We ran learned potential, on a structure that it relaxed and DFT didn't on a (0 1 0) slab of Er2NiSn6 in Cmmm and found that its adsorption energy of atomic hydrogen with the structure optimized and evaluated by a machine-learning potential is -0.30 eV, its MLIP adsorption energy of CH3 (MLIP-relaxed structure) is 0.33 eV and its difference in adsorption energies (H minus CH3) from geometry optimisation with a machine-learned force field is -0.63 eV.
When a (1 0 1) slab of CuGa in P4/mmm is calculated with PET-MAD, on a structure that it relaxed and DFT didn't, the adsorption energy of atomic hydrogen with the structure optimized and evaluated by a machine-learning potential is 0.12 eV, the MLIP adsorption energy of CO (MLIP-relaxed structure) is -0.39 eV and the difference in adsorption energies (H minus CO) from geometry optimisation with a machine-learned force field is 0.51 eV.